Calculated properties

formula & space group & system & theory & result & measured \\
\hline
Hf3AlSi2 & Cmcm & - & r²SCAN & density 9.74 g/cm³; energy above competing phases 25 meV/atom; cohesive energy 6.08 eV/atom; states at Fermi level 0.42 per eV per atom & - \\
Mo$_{8}$Si$_{15}$S & P4mm, No. 99 & - & r²SCAN & computed band gap 0.00 eV & - \\
antiperovskite rubidium auride oxide & Pm-3m, No. 221 & - & r2SCAN+rVV10 & energy of formation -0.74 eV per atom & - \\
intermetallic ThRh$_{3}$Au$_{2}$ & Cmmm, No. 65 & - & r²SCAN & volume 17.4 Å³ per atom & - \\
SiC & P63mc & - & HSE & computed least direct gap 3.41 eV & SiC (cubic, F-43m): smallest direct gap = 6.0 eV (300 K) \\
hafnium titanium oxide (Hf$_{2}$TiO$_{6}$) & P2$_{1}$/c, No. 14 & - & HSE & computed least direct gap 4.91 eV & - \\
intermetallic Mg$_{4}$Ni$_{3}$Pt$_{9}$ & Pm-3m, No. 221 & - & r²SCAN & bulk modulus 186 GPa & - \\
BaCa$_{2}$(O$_{2}$)$_{3}$ & P-1, No. 2 & - & r²SCAN & density 4.21 g/cm³; energy above competing phases 50 meV/atom; cohesive energy 4.67 eV/atom & - \\
Cs3Ga7Si6Sb4 & F-43m & - & r2SCAN+rVV10 & shear modulus 46 GPa; Young's modulus 107 GPa & - \\
InSbO4 & I41md & - & r²SCAN & computed band gap 1.09 eV & - \\
NaSr2I5 & Pbam & - & HSE06+D3 & computed band gap 3.74 eV & - \\
GeSb$_{2}$O$_{7}$ & C2/c, No. 15 & - & r²SCAN & net moment 0.00 μB per atom & - \\
nickel hafnium oxide (NiHf$_{11}$O$_{24}$) & P2, No. 3 & - & HSE & computed band gap 2.62 eV & - \\
chalcopyrite BeSiAs$_{2}$ & - & - & B3LYP & energy of formation -0.30 eV per atom & - \\
Nb5Ge3 & I4/mcm & face: (0 0 1) & r²SCAN & share of the equilibrium shape on {001} 2 % & - \\
copper aluminum oxide (CuAl$_{3}$O$_{6}$) & C2, No. 5 & - & r2SCAN+U, quasi-harmonic to first order & mean linear thermal expansion at 300 K by r2SCAN+U 6.1 10⁻⁶/K; mean linear thermal expansion from 300 to 1000 K by r2SCAN+U 8.2 10⁻⁶/K; mean Grüneisen parameter at 300 K by r2SCAN+U 1.34; thermal pressure coefficient at 300 K by r2SCAN+U 4.26 MPa/K & - \\